Within r²SCAN+rVV10, a film of Ti₂AlN (0001) on ZnSiAs₂ (110) is found to have a shortest interatomic distance across the interface of 2.48 Å and an interface dipole (ID) of 0.449 eV.

a film of SrMg₂Sb₂ (101̄1) on trigonal GeO₂ (101̄0) was studied in r²SCAN+rVV10, where its shortest interatomic distance across the interface equals 1.89 Å and its interface dipole (ID) equals -1.52 eV.

Within r²SCAN+rVV10, a film of WN (0001) on CaF₂ (111) is found to have a shortest interatomic distance across the interface of 2.15 Å and an interface dipole (ID) of 1.75 eV.

R-3m Ti5Al2C3(0001) on P-3m1 HfS2(0001) was studied in r²SCAN+rVV10, where its shortest interatomic distance across the interface equals 2.33 Å and its interface dipole (ID) equals -0.517 eV.